Computed values

Task: estimate the DFT-PBE result for lithium tantalate (Cmcm).
Answer: energy relative to the R3c structure 148.0 meV/atom

Q: What does PBE+D3(BJ) give for cubic perovskite BiAlO3 (Pm-3m)?
A: The energy relative to the R3c structure is 54.95 meV/atom.